formula & space group & case & functional & remark & result \\
\hline
rhombohedral RbMgZnBO3Br2 & R3 & lattice parameters set to KMgZnBO3Br2 values & HSE06 hybrid DFT & - & calculated minimum direct band gap 5.646 eV \\
trigonal TiHfAu & P-3m1 & lattice parameters set to TiNbAu values & GGA-PBEsol & doubtful & intrinsic resistivity at 300 K 104.0 μΩ cm \\
monoclinic MgCd3S2Se2 & Pm & - & DFT-LDA & - & conduction-band effective mass 0.10 m_e \\
AgIn2PS2 & I-4m2 & - & GGA-PBEsol & - & modulus of rigidity (Hill average) 20.03 GPa; Young's modulus (Voigt–Reuss–Hill average) 54.38 GPa; second-order elastic constant C11 100.8 GPa; second-order elastic constant C12 36.69 GPa; second-order elastic constant C13 54.67 GPa; second-order elastic constant C33 79.67 GPa \\
4H-Ag & P63/mmc & -2% biaxial strain in the (0001) plane & EAM (force field) & without LO-TO splitting & highest optical phonon frequency at Γ 170 cm⁻¹ \\
La4AsPBr4 & C2/m & - & HISS & - & DOS within ~0.4 eV of E_F 0.263 states/eV per atom \\
Na3AuC4N4 & R3c & - & GGA-PBEsol & without LO-TO splitting & highest optical phonon frequency at Γ 2106 cm⁻¹ \\
Ga2BiSbO8 & Immm & - & r2SCAN meta-GGA & - & conduction-band effective mass 0.17 m_e \\